Compound  Symmetry  Functional  Bulk modulus K [GPa]
Fe$_{2}$CoMn intermetallic  #123  MACE-MPA-0 (machine-learned potential)  113
B11 AgZr  #129  LDA  137